First-principles data

We ran r2SCAN+D3(BJ) on C₅H₄Br₂OS₂ (C2/c, #15) (at 1 GPa) and found that its reciprocal of the direction-averaged inverse hole effective mass is 0.961 m_e.
When Al1 B2 Ga1 P4 (P3m1, #156) is calculated with r2SCAN, the reciprocal of the direction-averaged inverse hole effective mass is 0.373 m_e.